- amorphous HfO2 with 6.7 OH per nm², full inhibitor layer of trichloro(propyl)silane (bound by Si(nPr)Cl3 + H* → SiC3H7Cl2* + HCl), 1.19 nm² cell, 2.5 molecules per nm²: r2SCAN+rVV10 (remark: one patch of a glass that a learned potential made) mean length of the Si-O bonds to the surface 1.61 Å, mean length of the Cl-Hf bonds to the surface 3.03 Å, mean Bader charge of a molecule's largest adsorbed fragment 0.82 e, change in the cell's dipole moment from the uninhibited surface (positive if its positive end points outward) -0.22 e Å
- amorphous Al2O3 with 7.2 OH per nm², inhibitor layer of (tert-butyl)(dimethylamino)dimethylsilane (bound by SiMe2(tBu)(NMe2) + H* → SiC6H15* + C2H7N), 1.11 nm² cell, 0.9 molecules per nm²: r2SCAN+rVV10 (remark: one patch of a glass that a learned potential made; the slab has a lower form; this layer may not form) mean length of the Si-O bonds to the surface 1.62 Å, mean Bader charge of a molecule's largest adsorbed fragment 0.83 e, change in the cell's dipole moment from the uninhibited surface (positive if its positive end points outward) -0.01 e Å
- TiN(111) + 1 ML O (next-layer N sites) + 1/3 ML H (on O), inhibitor layer of trimethoxy(propyl)silane (bound by Si(nPr)(OMe)3 + H* → SiC5H13O2* + CH4O), 0.6 molecules per nm² in a 1.62 nm² surface cell: r2SCAN+rVV10 mean length of the Si-O bonds to the surface 1.66 Å, mean Bader charge of a molecule's largest adsorbed fragment 0.90 e, change in the cell's dipole moment from the uninhibited surface (positive if its positive end points outward) 0.22 e Å
- OH- and H-passivated Si(100)-(2×1) with one of each on every dimer and the OH groups lined up on a single side of the row, full inhibitor layer of (dimethylamino)trimethylsilane (bound by SiMe3(NMe2) + H* → SiC3H9* + C2H7N), 3.4 molecules per nm² in a 1.18 nm² surface cell: r2SCAN+rVV10 mean length of the Si-O bonds to the surface 1.66 Å, mean Bader charge of a molecule's largest adsorbed fragment 0.84 e, change in the cell's dipole moment from the uninhibited surface (positive if its positive end points outward) 0.23 e Å
- model native oxide of Cu: Cu₂O(100), bridging OH coverage 5.6 per nm², full inhibitor layer of bis(dimethylamino)dimethylsilane (bound by SiMe2(NMe2)2 + H* → SiC4H12N* + C2H7N), 1.4 molecules per nm² in a 1.43 nm² surface cell: r2SCAN+rVV10 mean length of the Si-O bonds to the surface 1.64 Å, mean Bader charge of a molecule's largest adsorbed fragment 0.84 e, change in the cell's dipole moment from the uninhibited surface (positive if its positive end points outward) 0.35 e Å
- amorphous MoO3 with 4.1 OH per nm² (a model of molybdenum's native oxide), inhibitor layer of trimethoxy(propyl)silane (bound by Si(nPr)(OMe)3 → SiC5H13O2* + CH3O*), 1.46 nm² cell, 0.7 molecules per nm²: r2SCAN+rVV10 (remark: one patch of a glass that a learned potential made; the reference surface relaxed to a lower form) mean length of the Si-O bonds to the surface 1.67 Å, mean Bader charge of a molecule's largest adsorbed fragment 0.91 e, change in the cell's dipole moment from the uninhibited surface (positive if its positive end points outward) 0.40 e Å
- amorphous SiO2 with 4.1 OH per nm², full inhibitor layer of butyltrihydroxysilane (bound by Si(nBu)(OH)3 + H* → SiC4H11O2* + H2O), 1.45 nm² cell, 2.8 molecules per nm²: r2SCAN+rVV10 (remark: one patch of a glass that a learned potential made; the slab has a lower form) mean length of the Si-O bonds to the surface 1.65 Å, mean Bader charge of a molecule's largest adsorbed fragment 0.86 e, change in the cell's dipole moment from the uninhibited surface (positive if its positive end points outward) -0.06 e Å
- O-precovered Ru(0001) (θ = 0.25 ML, hcp hollows, 2×2 structure), full inhibitor layer of (dimethylamino)trimethylsilane (bound by SiMe3(NMe2) → SiC3H9* + C2H6N*), 1.1 molecules per nm² in a 1.76 nm² surface cell: r2SCAN+rVV10 mean length of the Si-O bonds to the surface 1.68 Å, mean Bader charge of a molecule's largest adsorbed fragment 0.83 e, change in the cell's dipole moment from the uninhibited surface (positive if its positive end points outward) 1.52 e Å
- OH-terminated wurtzite ZnO(0001) with a bridging hydroxyl density of 5.6 nm⁻², full inhibitor layer of (dimethylamino)trimethylsilane (bound by SiMe3(NMe2) + H* → SiC3H9* + C2H7N), 2.8 molecules per nm² in a 1.44 nm² surface cell: r2SCAN+rVV10 (remark: this layer may not form) mean length of the Si-O bonds to the surface 1.63 Å, mean Bader charge of a molecule's largest adsorbed fragment 0.80 e, change in the cell's dipole moment from the uninhibited surface (positive if its positive end points outward) -0.60 e Å